Task: estimate the DFT (PBEsol) result for Zn₄Cd₆SeSTe₈ (P1) (ε_biax = -1% in the (001) plane).
Answer: hole effective mass (harmonic mean over directions) 0.160 mₑ, energy relative to the unstrained structure 1.353 meV/atom and mean biaxial stress (tension positive) -0.643 GPa

Task: estimate the mBJ result for BaZrSn₂O₇ (C2).
Answer: hole effective mass (harmonic mean over directions) 2.496 mₑ